Calculated properties

Task: estimate the DFT-r2SCAN result for Gd2Bi2O7 (space group Fd-3m).
Answer: net spin moment 1.19 μ_B/atom